Calculated properties

compound & space group & case & functional & calculated band gap Eg [eV] & lab value \\
\hline
GaAl3BAs5 & R3m & -2.25% biaxial strain in the (0001) plane, other dimensions held & HSE06 hybrid DFT & 1.05 & - \\
ordered In0.25Al0.75As0.5Sb0.25P0.25 & Pm, no. 6 & - & HSE06 hybrid DFT & 1.24 & - \\
AlSbSiS & P3m1, no. 156 & - & LDA (VWN) & 0.70 & - \\
sodium lithium calcium phosphide (Na2Li2CaP2) & R-3m, no. 166 & cell parameters taken from Na2Li2SrP2 & r2SCAN+D3(BJ)-ATM & 1.60 & - \\
Cu2MnGeS2Te2 & Fmm2 & - & HISS & 1.33 & - \\
ordered Mg0.5Zn0.5Te & P-4m2, no. 115 & biaxially strained by +0.5% in the (100) plane & GLLB-SC & 2.57 & - \\
Pt5Zn intermetallic & C2/m, no. 12 & - & HSE06 hybrid DFT & 0.00 & - \\
SnZr4C2Sb & P-6m2, no. 187 & - & GGA-PBEsol & 0.00 & - \\
ordered Sc0.2In0.6Al0.2N & R3m, no. 160 & uniaxial strain ε = +2% along [1-100] & HSE06 hybrid DFT & 1.41 & - \\
MgNbRuIr intermetallic & F-43m, no. 216 & - & TPSS & 0.00 & - \\
AlPS2Te2 & P1, no. 1 & - & mTASK & 1.75 & - \\
Cu3CeBi2 intermetallic & P-3m1, no. 164 & - & HSE06 hybrid DFT & 0.00 & - \\
chalcopyrite SnZnP2 & - & - & HSE06 hybrid DFT & 1.75 & band gap = 1.66 eV (298 K, direct) \\
ordered Cu2ZnSiSe0.5S3.5 & Pm, no. 6 & - & HSE06 hybrid DFT & 2.42 & - \\
γ′-GaSe & - & biaxially strained by -4.5% in the (0001) plane & rev-vdW-DF2 & 1.27 & unstrained GaSe (2H): band gap = 2.1 eV (indirect) \\
ordered TiTaSi0.25Ge0.75 & Amm2, no. 38 & cell parameters taken from Zr4Ta4SiGe3 & HSE06 hybrid DFT & 0.00 & - \\